compound; symmetry; method; result
Ba₂NiF₆; I4/mmm; r2SCAN+U; "barium electric field gradient (Vzz) 0.82 ×10²¹ V/m²; asymmetry parameter of the electric field gradient at Ba 0.00; Ba NQCC (absolute value) 4.67 MHz; highest pure quadrupole resonance frequency of barium 2.33 MHz; nickel electric field gradient (Vzz) -5.97 ×10²¹ V/m²; asymmetry parameter of the electric field gradient at Ni 0.00"
Cs₃NaPu₂I₉; C2/m; r2SCAN+U; "sodium electric field gradient (Vzz) -0.20 ×10²¹ V/m²; asymmetry parameter of the electric field gradient at Na 0.16; Na NQCC (absolute value) 0.494 MHz; highest pure quadrupole resonance frequency of sodium 0.248 MHz"
Cs₂TiSb₂; Ibam; r2SCAN+rVV10; "cesium electric field gradient (Vzz) -3.88 ×10²¹ V/m²; asymmetry parameter of the electric field gradient at Cs 0.54; Cs NQCC (absolute value) 0.322 MHz; highest pure quadrupole resonance frequency of cesium 0.067 MHz; titanium electric field gradient (Vzz) -3.23 ×10²¹ V/m²; asymmetry parameter of the electric field gradient at Ti 0.23"
orthorhombic GeS; Pnma; r2SCAN+rVV10; "germanium electric field gradient (Vzz) -9.06 ×10²¹ V/m²; asymmetry parameter of the electric field gradient at Ge 0.28; Ge NQCC (absolute value) 43.0 MHz; highest pure quadrupole resonance frequency of germanium 7.11 MHz; sulfur electric field gradient (Vzz) -6.31 ×10²¹ V/m²; asymmetry parameter of the electric field gradient at S 0.06"
Sr₃Zn₂As₄; C2/m; r2SCAN+rVV10; "zinc electric field gradient (Vzz) 1.76 ×10²¹ V/m²; asymmetry parameter of the electric field gradient at Zn 0.64; Zn NQCC (absolute value) 5.20 MHz; highest pure quadrupole resonance frequency of zinc 1.46 MHz"
SnSiP₃; Pnma; DFT-r2SCAN; "tin electric field gradient (Vzz) 5.65 ×10²¹ V/m²; asymmetry parameter of the electric field gradient at Sn 0.57; silicon electric field gradient (Vzz) 0.74 ×10²¹ V/m²; asymmetry parameter of the electric field gradient at Si 0.06"
KIn₅Br₆; C2/m; r2SCAN+rVV10; "potassium electric field gradient (Vzz) 0.24 ×10²¹ V/m²; asymmetry parameter of the electric field gradient at K 0.08; K NQCC (absolute value) 0.353 MHz; highest pure quadrupole resonance frequency of potassium 0.177 MHz"
Y₂GeBr₂; P-3m1; r2SCAN+rVV10; "yttrium electric field gradient (Vzz) 1.15 ×10²¹ V/m²; asymmetry parameter of the electric field gradient at Y 0.00; germanium electric field gradient (Vzz) -0.26 ×10²¹ V/m²; asymmetry parameter of the electric field gradient at Ge 0.00; Ge NQCC (absolute value) 1.21 MHz; highest pure quadrupole resonance frequency of germanium 0.201 MHz"
Rb₂VS₃; Cmcm; r2SCAN+rVV10; "rubidium electric field gradient (Vzz) -4.02 ×10²¹ V/m²; asymmetry parameter of the electric field gradient at Rb 0.92; Rb NQCC (absolute value) 13.0 MHz; highest pure quadrupole resonance frequency of rubidium 7.36 MHz; vanadium electric field gradient (Vzz) 8.37 ×10²¹ V/m²; asymmetry parameter of the electric field gradient at V 0.00"
La₅Sb₄Te; Immm; r2SCAN+rVV10; "tellurium electric field gradient (Vzz) -2.40 ×10²¹ V/m²; asymmetry parameter of the electric field gradient at Te 0.83"
Rb₃Sr₂PaO₆; C2/m; DFT-r2SCAN; "strontium electric field gradient (Vzz) 8.46 ×10²¹ V/m²; asymmetry parameter of the electric field gradient at Sr 0.04; Sr NQCC (absolute value) 62.4 MHz; highest pure quadrupole resonance frequency of strontium 10.4 MHz; protactinium electric field gradient (Vzz) 29.3 ×10²¹ V/m²; asymmetry parameter of the electric field gradient at Pa 0.03"
SrSn2Se4; Pnma; r2SCAN+rVV10; "strontium electric field gradient (Vzz) 1.91 ×10²¹ V/m²; asymmetry parameter of the electric field gradient at Sr 0.57; Sr NQCC (absolute value) 14.1 MHz; highest pure quadrupole resonance frequency of strontium 2.29 MHz"